Simulation summary

At the HSE level, interstitial H in α-quartz SiO2 in P3221 (net spin 1 μB at charge 0 and 0 μB at charge -1) (remark: one charge is never the lowest (negative U); one vibration describes it poorly; such values missed their lab check) shows a Huang–Rhys factor on the q = 0 potential energy surface, starting from the q = -1 structure of 70, an effective phonon frequency ħΩ for charge state 0 in the 0/-1 configuration coordinate diagram of 33 meV, a Huang–Rhys factor on the q = -1 potential energy surface, starting from the q = 0 structure of 40, an effective phonon frequency ħΩ for charge state -1 in the 0/-1 configuration coordinate diagram of 63 meV and a photoluminescence linewidth at 0 K for recombination of a valence-band hole with the defect in charge state -1 of 0.72 eV.
According to r²SCAN, N$_\text{i}$–H$_\text{i}$ in monoclinic HfO$_{2}$ (net spin 0 μB at charge +2 and 1 μB at charge +1, in a metastable form at charge +1) (remark: a lower electronic state was found; one charge is never the lowest (negative U); one vibration describes it poorly; from an extrapolated curve; such values missed their lab check) has a Huang–Rhys factor on the q = +1 potential energy surface, starting from the q = +2 structure of 61.